bare Cu(111), surface Cu atom (bonded to 9 Cu, and to N of the adsorbate; 0.1 Å above the adsorbate-free surface's top heavy atom; one of 2 alike) beside the adsorbed product of the step N2H4 → NHNH2* + H* (N2H4 dissociates at a bond to H), coverage 1.14 per nm²; PBEsol ΔSCF on r2SCAN+rVV10 geometries (remark: the product may have lower forms); Cu 2p3/2 core-level binding energy relative to E_F (calibrated against one experimental peak): 932.57 eV; Cu 2p3/2 CLS relative to the substrate component: -0.24 eV